Simulation summary

| Compound | Space group | System | Theory | Remark | Result |
|---|---|---|---|---|---|
| B3As2Sb | P3m1 | neutral Sb-on-As antisite (site 1 of 2), 24-atom cell, from the pure elements | PBE | doubtful: it includes the strain energy of another functional's geometry | formation energy 1.05 eV |
| monoclinic O5SbTa | C2/m | neutral missing tantalum atom, simulation box of 28 atoms | LDA | doubtful: the moment doesn't fit the electron count, so bands are partly filled on this k-mesh | computed widest gap near the Fermi level 1.593 eV; computed gap between filled and empty levels 0.000 eV |
| Al5GaN6 | - | (10-10) surface slab, ~9 Å thick ({11-20} of the parent hexagonal lattice), outermost Al replaced by In | HSE06 | - | ionization energy 5.80 eV |
| BCSc | - | (11-20) surface slab, ~7 Å thick, outermost Sc replaced by Y | PBEsol | - | mean distance to the nearest neighbour 1.887 Å; height between the outermost atoms 6.640 Å; distance from a replaced site to the nearest atom of the rest of the film 2.510 Å |
| monoclinic Al5Ga | C2/m | - | PBEsol | - | density of states within about 0.4 eV of the Fermi level 0.404 states/eV per atom |
| monoclinic FeS2Se2Ti2 | C2/m | - | MACE-MPA-0 (machine-learned potential) | - | shear modulus (Hill average) 50.97 GPa; Young's modulus (Hill average) 116.1 GPa; Poisson's ratio (Hill average) 0.139; longitudinal speed of sound in a polycrystal 4.881 km/s; transverse speed of sound in a polycrystal 3.160 km/s; elastic Debye temperature 398.6 K |
| trigonal In2NP | P3m1 | (11-20) surface plane, 5.7 Å slab | LDA | - | ionization energy 5.45 eV |
| WMoGeSi3 | Amm2 | - | PET-OMat-S (machine-learned potential) | - | bulk modulus 196 GPa |